r²SCAN predicts that O segregated at the Σ5 (210)[001] symmetric tilt grain boundary in fcc Au (most stable site, solute coverage of 1 atom per 0.76 nm²) has a shortest O-Au distance from the solute of 2.15 Å, a Bader charge of the O solute of -0.87 e and a Voronoi volume of the O solute of 14.6 Å³.